Computed values

With optB86b-vdW, we obtain for a bilayer of SnSSe (S-Sn-Se from the bottom) on ZrS2 in AbC BaC stacking (sites lettered from the bottom, anions in capitals, strained to a common lattice) (remark: not checked against measurements; sensitive to the choice of valence shells) an energy relative to AbC AcB stacking of 10.33 meV per unit cell and an interlayer spacing between the facing atomic planes of 2.999 Å. Calculations on a bilayer of HfSSe (S-Hf-Se from the bottom) on SnS2 with its upper layer shifted 5/12 of the cell's long diagonal from AbC CbA stacking (sites lettered from the bottom, anions in capitals, strained to a common lattice, AbC AcB is at 1/3) with r²SCAN+rVV10 (remark: not checked against measurements) yield an energy relative to AbC AcB stacking of 5.81 meV per unit cell, an interlayer spacing between the facing atomic planes of 3.163 Å and an electrostatic potential step (vacuum above minus below) of -18.5 mV.